{"formula": "monoclinic In3GaN4(010) surface", "sg": "Cm, no. 8", "case": "t_film = 8.6 Å", "xc": "DFT-PBEsol", "average distance from each atom to its closest neighbor [Å]": 2.013, "extent of the slab's atomic coordinates along the surface normal [Å]": 7.256, "shortest interatomic distance [Å]": 1.855}
{"formula": "rhombohedral Pd4Al3Ge", "sg": "R3, no. 146", "xc": "DFT-PBEsol", "remark": "doubtful", "electronic DOS in a window of about ±0.4 eV centered on the Fermi energy [states/eV per atom]": 0.219}
{"formula": "FePd", "sg": "P63/mmc", "case": "(10-10) surface, 4.6 Å film", "xc": "DFT-PBEsol", "average distance from each atom to its closest neighbor [Å]": 2.495, "extent of the slab's atomic coordinates along the surface normal [Å]": 3.337, "shortest interatomic distance [Å]": 2.423}
{"formula": "tetragonal SrMnSbF", "sg": "P4/nmm, no. 129", "xc": "DFT-PBEsol", "maximum local spin moment [μ_B]": 3.516}
{"formula": "tetragonal W2Mo", "sg": "I4/mmm, no. 139", "xc": "DFT-PBEsol", "average volume per atom [Å3/atom]": 15.6}
{"formula": "GeSi7", "sg": "Pm", "case": "neutral Ge vacancy (site 2 of 2), 32-atom cell", "xc": "DFT (r2SCAN)", "calculated energy gap between occupied and unoccupied states [eV]": 0.000}
{"formula": "Bi2Sb2S3Te3", "case": "isolated sheet", "xc": "DFT-PBE", "remark": "doubtful", "CBM depth below vacuum [eV]": 5.12}
{"formula": "trigonal GeSi2C2Sn(11-20) surface", "sg": "P3m1, no. 156", "case": "t_film = 7.0 Å", "xc": "DFT-PBE", "electronic DOS in a window of about ±0.2 eV centered on the Fermi energy [states/eV per atom]": 0.423}
{"formula": "rhombohedral Ag3Sn", "sg": "R-3m, no. 166", "xc": "MS2", "calculated VBM–CBM gap [eV]": 0.00, "experiment": "Ag3Sn (Pmmn): band gap 0 eV (a metal, no gap)"}
{"formula": "B2 PdCu(110) surface", "sg": "Pm-3m, no. 221", "case": "t_film = 14.7 Å", "xc": "DFT-PBEsol", "remark": "doubtful", "electronic DOS in a window of about ±0.2 eV centered on the Fermi energy [states/eV per atom]": 0.740}
{"formula": "tetragonal CsOs2O6", "sg": "I4_1/amd, no. 141", "case": "neutral osmium self-interstitial, 36-atom supercell", "xc": "DFT-PBE", "remark": "doubtful: the average over energy may be far from the value at the Fermi level itself, and can even change the other way", "electronic DOS in a window of about ±0.4 eV centered on the Fermi energy [states/eV per atom]": 0.503}
{"formula": "tetragonal Al2Sc5N7", "sg": "I-4m2, no. 119", "case": "nitrogen-site carbon (site 3 of 4), dopant: C, 7.14%", "xc": "DFT-PBEsol", "total spin magnetic moment of the cell [μ_B]": 1, "maximum local spin moment [μ_B]": 0.344}